Relaxed structures from a DFT study of interstitial H near the interface of amorphous La2O3 on amorphous SiO2

They can include metastable forms and reference structures, such as a clean host or a free molecule. Learned potentials proposed many of the starting structures, and made any amorphous part.

A periodic cell (HLa36O124Si35, charge -1), relaxed in HSE06:
196
Lattice="11 0 0 0 11 0 0 0 26.0342" pbc="T T T"
Si 1.349 3.884 0.075
La 4.857 10.448 0.128
O 5.647 8.11 0.264
O 0.966 8.179 0.335
La 1.283 0.879 0.51
O 7.368 10.812 0.592
La 8.694 3.024 0.808
O 9.933 0.402 0.866
O 0.085 3.252 0.854
O 2.692 3.329 0.868
La 10.313 6.453 0.941
O 2.969 10.502 1.126
La 2.803 7.007 1.424
O 6.109 3.288 1.544
O 8.789 4.946 2.23
O 5.344 10.586 2.447
O 9.442 8.166 2.525
La 7.21 8.976 2.495
O 0.912 6.155 2.607
La 6.456 5.344 2.782
O 8.581 2.057 2.858
O 4.082 5.671 2.927
O 1.246 0.938 2.963
La 10.003 0.07 3.348
La 6.336 1.541 3.426
La 2.679 3.793 3.385
O 2.861 8.312 3.369
La 3.093 10.629 3.506
O 6.347 7.478 4.02
O 4.076 2.204 4.076
La 0.076 7.523 4.239
La 9.496 3.865 4.334
O 7.884 10.204 4.324
O 6.936 4.13 4.542
O 0.315 9.775 4.841
O 0.916 3.627 4.904
La 3.997 7.107 4.953
O 9.994 1.614 5.106
O 3.525 4.867 5.59
O 9.966 5.816 5.647
O 6.408 1.528 5.706
La 1.128 1.478 5.851
O 1.774 7.306 6.018
O 2.938 10.728 6.013
La 7.366 8.563 6.095
La 5.34 3.517 6.175
La 8.408 1.063 6.674
La 1.402 5.104 6.76
O 5.18 8.194 6.865
La 1.31 9.371 7.009
O 8.729 3.261 7.485
O 10.649 0.134 7.619
O 7.242 10.269 7.587
O 1.43 2.782 7.746
O 8.909 7.995 7.739
La 4.808 10.523 7.747
La 8.825 5.669 7.807
O 6.25 5.06 8.047
O 4.99 2.076 8.221
O 10.918 5.264 8.613
O 2.762 9.758 8.671
O 2.9 5.431 8.824
La 4.802 6.837 9.042
La 10.529 2.793 9.189
La 9.384 9.864 9.166
La 3.153 2.985 9.34
La 6.941 3.057 9.274
O 8.534 1.36 9.589
O 5.152 9.201 9.832
O 8.628 4.468 10.196
La 1.16 6.091 10.442
O 0.017 8.422 10.488
H 10.702 0.623 10.685
O 1.167 3.663 10.698
O 2.804 1.235 10.861
La 2.85 9.867 10.888
O 6.162 6.618 11.107
O 3.202 7.27 11.129
O 8.477 9.878 11.372
O 4.273 3.822 11.46
O 6.615 2.411 11.583
La 6.378 8.907 11.682
La 8.791 1.214 11.963
La 8.068 5.354 12.149
Si 5.453 3.172 12.392
La 2.073 2.598 12.518
O 4.797 10.493 12.509
La 10.274 8.793 12.596
La 4.293 6.103 12.743
O 10.687 6.26 12.661
O 1.518 9.734 13.06
O 0.161 1.637 13.204
O 8.89 3.366 13.241
O 6.039 4.45 13.188
O 1.974 5.051 13.212
O 4.632 2.097 13.352
O 8.217 7.621 13.367
Si 4.693 0.5 13.734
Si 0.599 5.623 13.84
O 5.709 7.695 13.876
O 9.509 10.827 13.881
O 3.238 0.303 14.457
Si 10.593 0.849 14.489
Si 2.001 10.23 14.502
Si 7.151 7.767 14.584
O 5.99 0.361 14.714
Si 9.478 3.503 14.725
O 10.768 4.515 14.707
O 0.986 6.84 14.914
O 0.788 0.022 15.27
O 2.541 8.926 15.33
O 9.91 2.068 15.38
O 3.556 6.385 15.428
O 7.358 9.188 15.358
O 8.294 4.151 15.664
O 7.436 6.637 15.726
Si 2.257 7.396 15.728
Si 6.686 10.531 15.913
O 5.674 4.801 16.212
Si 7.275 5.177 16.37
Si 4.258 5.452 16.607
O 7.806 0.414 16.687
O 3.142 4.333 16.977
O 5.495 10.184 16.952
O 2.107 7.382 17.345
O 1.007 2.876 17.741
O 4.486 6.442 17.868
Si 8.304 1.165 18.018
O 7.649 5.182 17.967
O 9.913 1.331 18.138
O 7.605 2.615 18.178
Si 2.407 3.544 18.181
Si 3.331 7.45 18.415
Si 5.204 9.872 18.494
O 3.44 2.389 18.625
O 3.917 8.923 18.59
Si 10.784 2.549 18.758
O 9.806 3.838 18.899
Si 8.186 3.958 18.881
O 6.522 9.155 19.143
O 4.854 0.244 19.278
O 7.859 0.36 19.333
O 1.975 4.529 19.403
Si 3.788 1.328 19.788
O 2.836 6.938 19.836
Si 7.617 9.952 20.038
O 0.387 2.18 20.225
O 2.451 0.562 20.271
O 9.061 9.245 20.258
O 7.69 4.067 20.415
Si 2.499 5.539 20.548
O 4.419 2.195 21.001
Si 1.129 1.025 21.097
O 3.834 4.84 21.115
O 0.322 8.22 21.222
O 0.079 10.815 21.186
Si 10.269 9.436 21.344
O 6.874 10.231 21.433
O 1.479 5.949 21.747
Si 4.414 3.552 21.875
Si 7.481 3.833 21.995
O 2.857 8.115 22.234
O 5.901 3.903 22.334
Si 1.338 7.502 22.264
O 1.667 1.556 22.527
O 8.011 2.378 22.508
O 8.171 5.016 22.827
O 9.555 9.451 22.778
Si 6.308 10.126 22.907
O 4.758 9.707 23.043
O 3.544 3.318 23.217
Si 3.864 8.409 23.445
O 6.372 0.571 23.624
O 7.166 9.04 23.732
Si 2.48 2.188 23.79
O 4.874 7.216 23.817
O 0.839 7.794 23.765
Si 7.545 1.68 23.913
O 9.001 7.157 23.99
Si 8.748 8.73 23.951
Si 8.308 5.712 24.282
O 8.78 0.888 24.618
O 1.384 3 24.676
O 3.373 1.326 24.815
O 3.043 8.743 24.81
O 0.933 10.354 24.784
O 6.964 2.751 24.931
O 6.865 6.024 24.976
Si 1.339 8.848 24.968
O 9.187 4.943 25.341
Si 5.498 6.847 25.297
O 9.156 9.33 25.385
La 4.839 3.485 25.775
Si 8.805 10.842 25.914
O 1.36 5.457 25.958
O 4.543 5.766 26.01

A periodic cell (La36O124Si35), relaxed in r2SCAN:
195
Lattice="11 0 0 0 11 0 0 0 26.0342" pbc="T T T"
Si 1.341 3.924 0.073
La 4.883 10.475 0.073
O 5.705 8.122 0.269
O 0.919 8.229 0.345
La 1.318 0.894 0.48
O 7.389 10.864 0.579
O 9.953 0.466 0.814
La 8.692 3.018 0.771
O 2.712 3.382 0.833
O 0.095 3.326 0.918
La 10.302 6.475 0.9
O 2.996 10.47 1.098
La 2.788 7.061 1.386
O 6.08 3.3 1.538
O 8.759 5.013 2.18
O 5.366 10.587 2.443
La 7.234 9.011 2.469
O 0.881 6.125 2.587
O 9.506 8.332 2.577
O 8.582 2.071 2.847
La 6.445 5.346 2.796
O 1.277 0.954 2.934
O 4.085 5.759 2.924
La 10.034 0.068 3.288
La 2.705 3.85 3.322
La 6.332 1.564 3.432
O 2.694 8.318 3.397
La 3.119 10.642 3.492
O 6.383 7.518 4.032
O 4.038 2.219 4.091
La 9.625 3.936 4.205
La 0.19 7.604 4.219
O 7.895 10.305 4.361
O 6.946 4.066 4.555
O 0.983 3.679 4.872
O 0.31 9.876 4.923
O 10.094 1.682 5.036
La 4.002 7.175 4.965
O 3.569 4.945 5.6
O 9.999 5.816 5.627
O 6.282 1.435 5.774
La 1.218 1.523 5.789
O 2.994 10.707 5.98
O 1.802 7.378 6.098
La 7.407 8.566 6.078
La 5.316 3.504 6.2
La 8.441 1.029 6.471
La 1.429 5.138 6.767
O 5.25 8.206 6.857
La 1.296 9.453 7.077
O 8.72 3.124 7.582
O 10.579 0.211 7.737
O 1.495 2.799 7.726
O 7.368 10.325 7.652
La 4.848 10.592 7.684
La 8.796 5.631 7.773
O 8.878 7.955 7.794
O 6.259 4.982 8.06
O 5 2.05 8.309
O 10.905 5.25 8.608
O 2.78 10.002 8.672
O 2.896 5.422 8.852
La 4.829 6.822 9.036
La 10.555 2.812 9.185
La 9.296 9.845 9.174
La 7.002 2.992 9.278
La 3.151 2.97 9.4
O 5.166 9.162 9.792
O 8.848 1.384 10.054
O 8.561 4.561 10.138
La 1.161 6.103 10.446
O 0.132 8.602 10.516
O 1.127 3.698 10.745
O 2.614 1.256 10.949
La 2.835 9.849 10.891
O 6.127 6.605 11.108
O 3.186 7.312 11.119
O 8.494 9.849 11.429
O 4.149 3.852 11.542
O 6.509 2.458 11.592
La 6.359 8.888 11.678
La 8.029 5.383 12.133
La 8.494 1.169 12.252
Si 5.368 3.225 12.434
O 4.838 10.589 12.424
La 1.972 2.626 12.601
O 10.641 6.283 12.65
La 10.283 8.783 12.659
La 4.237 6.145 12.784
O 10.988 1.475 13.016
O 1.558 9.728 13.088
O 5.986 4.493 13.216
O 1.939 5.106 13.198
O 8.832 3.397 13.255
O 4.598 2.13 13.411
O 8.175 7.637 13.364
Si 4.739 0.52 13.713
Si 0.561 5.66 13.834
O 5.666 7.753 13.891
O 9.494 10.708 14.048
O 3.347 0.233 14.501
Si 10.59 0.81 14.454
Si 2.056 10.235 14.523
O 6.114 0.369 14.608
Si 7.119 7.779 14.596
Si 9.455 3.522 14.729
O 10.76 4.515 14.681
O 0.938 6.876 14.911
O 0.88 0.142 15.222
O 9.944 2.074 15.308
O 3.516 6.387 15.422
O 2.509 8.932 15.394
O 7.345 9.169 15.416
O 8.289 4.131 15.702
O 7.406 6.611 15.693
Si 2.218 7.394 15.752
Si 6.703 10.555 15.896
O 5.642 4.782 16.191
Si 7.239 5.166 16.369
Si 4.231 5.444 16.598
O 7.809 0.431 16.695
O 5.447 10.293 16.887
O 3.107 4.331 16.955
O 2.074 7.343 17.369
O 0.963 2.921 17.74
O 4.474 6.435 17.857
Si 8.277 1.188 18.038
O 7.596 5.203 17.965
O 9.887 1.365 18.135
O 7.561 2.634 18.173
Si 2.371 3.574 18.183
Si 3.328 7.457 18.408
Si 5.176 9.92 18.428
O 3.906 8.942 18.507
O 3.397 2.42 18.65
Si 10.748 2.585 18.766
O 9.755 3.866 18.921
Si 8.133 3.98 18.884
O 6.515 9.205 19.047
O 4.819 0.264 19.259
O 7.838 0.4 19.37
O 1.952 4.59 19.385
Si 3.753 1.339 19.796
O 2.872 6.98 19.857
Si 7.584 9.96 20.015
O 0.368 2.214 20.227
O 9.028 9.252 20.247
O 2.416 0.564 20.274
O 7.602 4.096 20.407
Si 2.503 5.571 20.544
O 4.392 2.188 21.025
Si 1.092 1.041 21.093
O 3.835 4.846 21.095
O 0.312 8.245 21.216
O 0.027 10.842 21.183
Si 10.239 9.448 21.334
O 6.8 10.161 21.407
O 1.478 5.971 21.745
Si 4.384 3.559 21.881
Si 7.441 3.848 21.989
Si 1.321 7.521 22.265
O 2.844 8.135 22.257
O 5.867 3.891 22.387
O 1.628 1.573 22.527
O 8.007 2.394 22.47
O 8.142 5.036 22.81
O 9.527 9.441 22.774
Si 6.283 10.127 22.903
O 4.73 9.729 23.113
O 3.484 3.363 23.214
Si 3.853 8.403 23.472
O 6.363 0.593 23.581
Si 2.441 2.212 23.783
O 4.894 7.226 23.824
O 0.804 7.801 23.768
O 7.149 9.068 23.761
Si 7.553 1.684 23.871
O 8.965 7.159 24.035
Si 8.73 8.736 23.962
Si 8.295 5.694 24.28
O 8.79 0.875 24.557
O 1.336 3 24.695
O 0.946 10.375 24.747
O 3.356 1.349 24.798
O 3.023 8.696 24.848
O 6.991 2.749 24.913
O 6.846 5.959 25.001
Si 1.316 8.859 24.96
O 9.21 4.914 25.306
Si 5.512 6.853 25.309
O 9.166 9.338 25.395
La 4.859 3.527 25.706
O 1.352 5.5 25.919
Si 8.823 10.868 25.881
O 4.522 5.805 26.028

A periodic cell (HLa72O248Si70, charge +1), relaxed in HSE06:
391
Lattice="11 11 0 -11 11 0 0 0 26.0342" pbc="T T T"
O 4.589 5.78 0.03
La 4.973 10.455 0.013
Si 1.399 3.845 0.08
La -6.134 10.501 0.057
Si 1.341 14.873 0.078
O -5.358 8.151 0.238
O 0.972 19.222 0.245
O 0.959 8.143 0.329
O 5.699 8.129 0.261
La -9.675 11.829 0.492
La 1.359 11.825 0.464
O 7.426 10.751 0.562
O -3.604 10.895 0.553
La -2.244 2.954 0.792
O -1.037 11.43 0.849
La -2.264 14.045 0.815
O 2.735 14.361 0.818
O 0.127 3.224 0.863
O 2.748 3.316 0.881
La -0.661 6.394 0.908
O 9.969 11.412 0.855
O 0.137 14.226 0.946
La -0.606 17.499 0.887
O -8.022 10.348 1.122
O 3.101 10.469 1.053
La 2.805 6.985 1.395
La 2.863 18.323 1.394
O -4.812 14.341 1.551
O 5.962 14.448 1.573
O -2.143 4.862 2.223
O -2.131 16.039 2.23
La -3.735 9.07 2.382
O -5.646 10.681 2.383
O 5.454 10.681 2.442
O -1.619 8.037 2.484
O 0.945 6.088 2.593
La 7.264 9.083 2.59
O 1.022 17.298 2.553
O -1.429 19.456 2.644
La -4.432 5.48 2.732
La -4.512 16.399 2.805
O 1.309 11.682 2.935
O 8.487 12.998 2.867
O -2.346 13.111 2.938
O 4.209 16.952 2.883
O 4.111 5.708 2.965
O -9.727 11.908 2.952
La 2.805 15.15 3.204
La 10.063 11.002 3.327
La -0.908 11.113 3.319
La 6.212 12.768 3.342
La 2.698 3.851 3.378
O 2.787 8.298 3.366
La 3.251 10.527 3.387
La -4.624 12.598 3.388
O -8.199 8.431 3.453
La -7.822 10.721 3.497
O -4.546 7.59 3.984
O 6.354 7.553 4.048
O -6.935 13.209 4.079
La 0.042 7.45 4.247
O -3.116 10.344 4.208
O 3.769 13.298 4.157
La -1.307 14.99 4.227
La -1.462 3.858 4.28
La 0.233 18.638 4.255
O -4.114 4.181 4.488
O 7.968 10.166 4.558
O -4.04 15.212 4.573
O 1.082 14.921 4.711
O 0.928 3.677 4.905
La 3.956 7.143 4.98
La -6.886 7.257 4.955
O -0.597 12.726 5.022
O 0.379 20.87 4.986
O -0.947 1.62 5.059
O -0.216 9.597 5.062
La 1.668 12.746 5.447
O 3.541 4.928 5.625
O -1.177 5.822 5.621
O 6.311 12.596 5.611
O 3.654 16.049 5.58
O -4.514 12.594 5.684
O -0.959 16.856 5.675
La 1.174 1.482 5.787
La -3.418 8.541 5.928
O 2.879 10.652 5.912
O 1.701 7.377 6.092
O -7.959 10.752 6.124
O 1.85 18.402 6.103
La 7.391 8.46 6.165
La -5.625 14.527 6.178
La 5.378 14.643 6.223
La -2.395 12.058 6.306
La 8.31 11.957 6.391
La 1.446 5.118 6.793
O -5.567 8.23 6.752
La 1.507 16.179 6.751
O 5.19 8.161 6.899
La 1.124 9.532 7.015
La 1.459 20.433 7.12
O -3.586 10.37 7.378
O -2.305 3.073 7.566
O 7.303 10.284 7.625
O 1.644 13.749 7.579
O -2.169 14.06 7.599
O 1.537 2.763 7.687
La 4.756 10.449 7.704
La -6.001 10.481 7.701
La -2.221 5.615 7.834
O 10.712 11.243 7.809
La -2.101 16.605 7.847
O -2.131 7.938 7.888
O -0.589 11.188 7.945
O -2.149 18.919 7.925
O -4.728 15.958 8.031
O -4.718 4.984 8.061
O 5.067 13.005 8.246
O -5.914 12.997 8.289
O -0.087 5.196 8.618
O 0.001 16.192 8.605
O -7.852 9.36 8.706
O 2.694 9.915 8.671
O 2.927 5.304 8.855
O 2.966 16.357 8.866
La 4.824 6.719 9.042
La -0.331 13.516 8.988
La -0.419 2.679 9.062
La -6.113 6.943 9.059
La -2.16 9.915 9.149
La 9.343 9.883 9.159
La -7.801 13.847 9.324
La 3.232 13.903 9.325
La 7.03 13.948 9.268
La -3.934 13.975 9.253
H -0.641 7.79 9.6
O -5.098 9.119 9.628
O 5.108 9.135 9.799
O 8.877 12.344 10.041
O -2.5 4.561 10.148
O -2.182 12.39 10.077
O -2.526 15.648 10.137
O -0.175 8.21 10.338
La 1.279 16.861 10.428
La 1.229 5.863 10.493
O 0.243 19.902 10.525
O 1.184 14.53 10.63
O 1.125 3.544 10.681
O -8.454 12.114 10.796
La -8.461 9.732 10.892
La 2.989 9.813 10.863
O 2.72 12.17 10.887
O 6.077 6.563 11.118
O 3.155 7.219 11.111
O 3.272 18.323 11.104
O -4.899 6.588 11.178
O 8.5 9.809 11.392
O -2.506 9.842 11.528
O -6.877 14.75 11.484
O 4.16 14.78 11.513
O -4.492 13.391 11.551
O 6.527 13.395 11.573
La 6.409 8.819 11.653
La -4.647 8.866 11.771
La -2.992 5.332 12.142
La -3.002 16.346 12.14
La 8.529 12.152 12.23
La -2.472 12.187 12.26
O -6.309 10.452 12.41
O 4.961 10.542 12.392
Si -5.656 14.135 12.377
Si 5.376 14.157 12.405
La 1.985 2.508 12.508
La 2.022 13.535 12.513
O -0.353 17.282 12.599
O -0.385 6.245 12.679
La -0.834 8.724 12.724
La -0.747 19.767 12.651
La 4.244 6.083 12.771
La 4.277 17.096 12.769
O 1.484 9.627 12.995
O 0.028 12.435 12.984
O 0.029 1.427 13.06
O 1.898 5.014 13.116
O -9.516 9.656 13.139
O 1.912 16.049 13.069
O -2.164 14.378 13.248
O -5.059 15.405 13.167
O 5.986 15.425 13.186
O -2.173 3.345 13.264
O -6.432 13.021 13.329
O -2.837 18.619 13.345
O -2.831 7.601 13.415
O 4.607 13.062 13.379
Si -6.337 11.417 13.675
Si 4.769 11.457 13.681
Si 0.555 5.581 13.823
Si 0.57 16.63 13.764
O 5.671 7.701 13.853
O -5.325 7.645 13.972
O -1.466 10.671 14.029
O 9.486 10.674 14.008
O 3.326 11.127 14.344
Si 2.038 10.132 14.418
Si -0.366 11.774 14.421
Si -0.418 0.753 14.475
O -7.732 11.208 14.486
Si 7.109 7.743 14.583
Si -8.987 10.169 14.559
O -4.964 11.247 14.563
O 6.081 11.329 14.65
O -0.228 15.502 14.63
Si -1.545 3.466 14.736
O -0.23 4.437 14.675
Si -3.879 7.725 14.664
Si -1.516 14.498 14.711
O 0.965 6.766 14.909
O 0.984 17.817 14.85
O 0.909 11.06 15.161
O -1.081 2.011 15.313
O 2.518 8.835 15.277
O -10.174 11.042 15.275
O -1.006 13.046 15.259
O 3.538 6.303 15.403
O -8.464 8.867 15.384
O -3.645 9.145 15.428
O 7.317 9.128 15.412
O 3.523 17.301 15.399
O -2.689 4.102 15.712
Si 2.244 7.316 15.722
O -2.675 15.096 15.695
O -3.59 17.56 15.657
Si 2.241 18.325 15.726
O -3.535 6.588 15.769
Si -4.316 10.529 15.881
Si 6.693 10.515 15.922
O -5.328 15.729 16.194
O 5.685 15.756 16.195
Si -3.723 5.128 16.411
Si -3.733 16.126 16.364
Si 4.254 5.378 16.596
O -3.222 11.491 16.592
Si 4.263 16.398 16.591
O 7.811 11.389 16.705
O -5.515 10.253 16.924
O 5.454 10.251 16.924
O 3.131 4.27 16.961
O 3.165 15.273 16.973
O 2.109 7.322 17.334
O 2.089 18.282 17.338
O 1.001 13.875 17.718
O 0.973 2.867 17.756
O 4.49 6.387 17.836
O 4.502 17.422 17.818
O -3.374 5.145 18.005
Si 8.289 12.143 18.049
Si -2.713 12.172 17.966
O -3.364 16.174 17.953
O -1.104 12.351 18.056
O -1.103 1.32 18.156
Si 2.39 3.509 18.184
O -3.419 13.609 18.201
O 7.581 13.588 18.205
Si 2.411 14.508 18.182
Si 3.347 7.403 18.395
Si 3.342 18.419 18.375
O -7.095 8.907 18.488
O 3.925 8.882 18.523
Si -5.81 9.866 18.456
Si 5.189 9.864 18.462
O 3.417 13.336 18.638
O -7.585 13.352 18.633
Si -0.23 13.542 18.723
Si -0.233 2.531 18.793
Si -2.845 3.925 18.929
O -1.202 14.835 18.877
Si -2.82 14.959 18.881
O -1.226 3.807 18.965
O -4.503 9.128 19.11
O 6.53 9.144 19.061
O -3.128 11.294 19.236
O -6.158 11.212 19.279
O 4.826 11.194 19.305
O 1.982 4.519 19.39
O 7.839 11.345 19.367
O 1.994 15.51 19.392
O 2.88 6.909 19.831
Si -7.219 12.296 19.796
Si 3.76 12.283 19.809
O 2.89 17.921 19.814
Si -3.381 9.915 19.99
Si 7.611 9.902 20.008
O 0.397 2.16 20.247
O -1.946 9.198 20.236
O 9.067 9.217 20.209
O 0.36 13.149 20.186
O -8.55 11.523 20.283
O 2.42 11.523 20.294
O -3.303 15.105 20.413
O -3.375 4.042 20.452
Si 2.509 5.514 20.543
Si 2.54 16.523 20.523
O -6.574 13.164 21.003
O 4.391 13.157 21.022
O 3.821 4.798 21.138
Si -9.866 11.995 21.109
Si 1.085 12.005 21.087
O 3.879 15.82 21.08
O 0.347 19.205 21.145
O 0.355 8.219 21.198
O 0.025 10.805 21.187
O 0.07 21.796 21.192
Si -0.74 9.398 21.324
Si -0.724 20.403 21.295
O 6.849 10.096 21.41
O -4.092 10.246 21.393
O 1.478 5.933 21.728
O 1.528 16.949 21.722
Si -6.572 14.516 21.881
Si 4.386 14.524 21.876
Si -3.561 3.825 22.035
Si -3.507 14.852 21.988
Si 1.351 7.484 22.246
O -8.115 8.144 22.169
O 2.882 8.073 22.244
Si 1.373 18.511 22.192
O -5.087 14.889 22.333
O 5.861 14.834 22.417
O -9.304 12.52 22.537
O 1.603 12.559 22.518
O -2.955 13.402 22.489
O 8.016 13.396 22.562
O -1.441 20.378 22.729
O -1.44 9.36 22.765
O -2.825 16.026 22.844
O -2.906 5.042 22.853
Si 6.337 10.054 22.902
Si -4.666 10.157 22.865
O -6.225 9.758 22.99
O 4.784 9.66 23.117
O -7.408 14.261 23.247
O 3.457 14.35 23.191
Si -7.107 8.448 23.374
Si 3.882 8.346 23.463
O 6.418 11.511 23.597
O -4.587 11.595 23.596
O 0.834 7.761 23.747
O -3.837 9.067 23.719
O 0.86 18.824 23.687
O 4.909 7.166 23.837
O -6.079 7.273 23.762
O 7.206 8.996 23.754
Si -8.483 13.134 23.799
Si 2.431 13.19 23.768
Si 7.554 12.643 23.933
Si -3.413 12.704 23.89
Si -2.207 19.692 23.943
Si -2.269 8.723 23.965
O -2.068 7.145 24.116
O -1.948 18.123 24.055
Si -2.762 5.691 24.326
Si -2.661 16.683 24.309
O -2.163 11.921 24.581
O 8.819 11.876 24.615
O 1.425 2.936 24.702
O -7.94 8.772 24.74
O -10.041 10.394 24.718
O 1.332 13.96 24.699
O 3.045 8.658 24.823
O 0.963 10.311 24.785
O -7.597 12.267 24.838
O 3.357 12.331 24.767
O -3.989 13.759 24.933
Si 1.357 19.881 24.871
O -4.223 5.955 25.031
Si 1.347 8.795 24.954
O 6.939 13.643 25.01
O -4.099 16.991 25.025
Si 5.546 6.846 25.322
Si -5.549 6.888 25.27
O -1.879 4.887 25.359
O 9.249 9.319 25.355
O -1.843 9.366 25.378
O -1.768 15.907 25.358
La 4.833 14.606 25.675
La -6.095 14.521 25.765
O 1.4 5.417 25.936
Si 8.864 10.814 25.892
Si -2.16 10.891 25.877
O 1.304 16.445 25.949
O 4.408 16.875 25.95
